AgNaGeO3(120) slab [P212121] | DFT (r2SCAN) | surface energy: 0.52 J/m2
CuNdOTe [P4/nmm] | r2SCAN+rVV10 | E_f: -2.02 eV per atom
SrCu2GeS4 [P3221] | derived from HSE06, and from the study of doping limits (r2SCAN, against HSE06's band edges) | width of the Fermi-level window between the doping limits: 1.49 eV
Mo2Te3Se [P63/mmc] | DD-RSH-CAM with spin-orbit coupling | computed minimum direct energy gap less the fundamental gap with the dielectric-dependent range-separated hybrid DD-RSH-CAM: 0.03 eV